Calculated properties

wurtzite BAs, uniaxially strained by -4.5% along [0001] by r2SCAN → mean transverse strain 0.316 %
α-Ti in P63/mmc, uniaxially strained by -2.4% along [1-100] by PBEsol → mean transverse strain 0.766 %
YScIn2N4 in R-3m, +1.6% uniaxial strain along [0001] by PBEsol → mean transverse strain -0.322 %
Zn3S2Te in I-4m2, -1% uniaxial strain along [001] by r2SCAN → mean transverse strain 0.359 %
tetragonal Ag2CdVTe4 in I-42m, uniaxially strained by -0.5% along [001] by r2SCAN → mean transverse strain 0.206 %
trigonal Cs2LiInCl6 in P-3m1, uniaxially strained by +0.75% along [1-100] by HSE06 → mean transverse strain -0.177 %
Ga3Al3P2Sb4 in P3m1, +1.5% uniaxial strain along [11-20] by r2SCAN → mean transverse strain -0.363 %
VMoF6 in R-3, +1.5% uniaxial strain along [11-20] by HSE06 → mean transverse strain -0.148 %
trigonal Cu2ZrP2 in P-3m1, uniaxially strained by +4.5% along [0001] by r2SCAN → mean transverse strain -1.048 %
trigonal PtSnTe3S in P3m1, uniaxially strained by +1% along [11-20] by r2SCAN+D3(BJ) → mean transverse strain -0.508 %
tetragonal Sn2PbSi5 in P-42m, uniaxially strained by -2.25% along [001] by r2SCAN → mean transverse strain 0.703 %
trigonal ordered LiTaSe0.5S1.5 in P3m1, uniaxially strained by +1.5% along [1-100] by r2SCAN → mean transverse strain -0.316 %